Computed values

With r2SCAN+rVV10, we obtain for Zr-alloyed RP Sr5Ti4O13 (1 Ti → Zr per 2 f.u.) (fully relaxed, space group C2) (remark: not checked against measurements) a Ti-site ECoN of 6, a largest titanium shift from the ideal position of 0.13 angstrom, a mean bond distance around Zr of 2.066 angstrom, a minimum first-shell bond length R_min of Zr of 2.063 angstrom, a Zr-site ECoN of 6 and a largest zirconium shift from the ideal position of 0.01 angstrom.